Within r2SCAN meta-GGA, the Al2WN4 (211) surface (I-42d) (remark: may be polar) is found to have a surface energy of 2.44 J/m2.
Within r2SCAN meta-GGA, the EuDy2Ta2WN6 (310) surface (Cmcm) is found to have a surface energy of 1.86 J/m2.
Within r2SCAN meta-GGA, the LaThRu2As2O2 (001) surface (P4mm) is found to have a surface energy of 1.34 J/m2.
The (11-20) surface of TbFe6Sn4 (R-3m) was studied in r2SCAN meta-GGA, where its surface energy equals 1.02 J/m2.
the CsAuGe2Cl6 (110) surface (Pa-3) was studied in r2SCAN meta-GGA, where its surface energy equals 0.09 J/m2.
Within r²SCAN+rVV10, the SbSiSe3 (012) surface (P2_1/c) (remark: may be polar) is found to have a surface energy of 0.41 J/m2.
Within r²SCAN+rVV10, the ordered In0.5Al0.5Te (312) surface (I-42d) is found to have a surface energy of 0.36 J/m2.
the TlSr2LaO4 (100) surface (P4/mmm) was studied in r2SCAN meta-GGA (remark: perhaps lowered by a distortion), where its surface energy equals 0.26 J/m2.
Within DFT (PBEsol), the Hf5Mo3O (001) surface (P4/mmm) is found to have a surface energy of 1.49 J/m2.
Within r²SCAN+rVV10, the ternary skutterudite Ge3Ir2S3 (10-11) surface (remark: may be polar) is found to have a surface energy of 1.34 J/m2.
the Ag2CuTaS4 (230) surface (Pmn2_1) was studied in r²SCAN+rVV10, where its surface energy equals 0.38 J/m2.
Within r²SCAN+rVV10, the Ca4(O2)F6 (001) surface (C2/m) is found to have a surface energy of 0.59 J/m2.
the TaBSe3 (0001) surface (P3m1) was studied in r²SCAN+rVV10, where its surface energy equals 0.28 J/m2.
Within r2SCAN meta-GGA, the molybdenum disilicide (11-22) surface (P6_222) is found to have a surface energy of 2.30 J/m2.
The (071) surface of V2Ir2Ge9 (Imm2) was studied in r2SCAN meta-GGA (remark: may be polar), where its surface energy equals 1.40 J/m2.
the lithium beryllium silicate (100) surface (I-4) was studied in r2SCAN meta-GGA, where its surface energy equals 1.53 J/m2.